DFT results

| Formula | Space group | System | experimental value | Functional | Result |
|---|---|---|---|---|---|
| I6NaRbTe | P312 | - | - | DFT (r2SCAN) | theoretical min. direct gap 2.278 eV |
| Ag2NaSe2Tl | P-3m1 | - | - | TPSSh | theoretical min. direct gap 0.494 eV |
| GaIn3Se2Te2 | R3m | +0.75% shear strain between [1-100] and [11-20] | - | r2SCAN+D3(BJ) | theoretical min. direct gap 0.323 eV |
| elemental fluorine | Fmmm | at 3 GPa | - | RS-DDH | theoretical min. direct gap 9.763 eV |
| Pb4SnTe5 | R-3m | -2% biaxial strain in the (0001) plane | Pb0.8Sn0.2Te (alloy, Fm-3m): band gap 0.21 eV (300 K, p-type, electrolyte contact, near-surface region, capacitance-voltage extrapolation) | hybrid DFT (HSE06) | theoretical min. direct gap 0.871 eV |
| GeSiO4 | Cmmm | +4.5% shear strain between [001] and [100] | - | PBEsol0 | theoretical min. direct gap 5.933 eV |
| Al2AsGa2PSb2 | C2 | - | - | DFT-LDA | theoretical min. direct gap 0.962 eV |
| K2O4RbRe | I-4 | -0.8% biaxial strain in the (001) plane | - | LC-ωPBE | theoretical min. direct gap 9.257 eV; E(ε) − E(0) 0.557 meV/atom; average in-plane stress (σ_xx + σ_yy)/2 (tensile > 0) -0.585 GPa |
| cinnabar mercuric telluride | - | - | HgTe (zincblende, F-43m): band gap 0.0 eV (298 K, zero-gap, direct) | M08-SO | theoretical min. direct gap 2.589 eV |
| OPoSr2 | P4/nmm | - | - | hybrid DFT (HSE06) | theoretical min. direct gap 2.636 eV |
| HgSe2Te4Zn5 | P3m1 | - | - | DFT (r2SCAN) | theoretical min. direct gap 0.735 eV |
| F2O6P2Zr | P-3m1 | - | - | HSE06+D3 | theoretical min. direct gap 6.095 eV |
| Hg2PbTe4Zn | Pmm2 | - | - | GW (G0W0 from r2SCAN) | theoretical min. direct gap 1.146 eV |
| zirconium(IV) sulfide | R-3m | +3% biaxial strain in the (0001) plane, other dimensions held | - | DFT-LDA | theoretical min. direct gap 1.316 eV |
| Al2B3N5 | R3m | at 10 GPa | - | GW (G0W0 from PBEsol) | theoretical min. direct gap 5.115 eV |
| BaLu2O4 | Cmcm | - | - | HSEsol | theoretical min. direct gap 4.328 eV |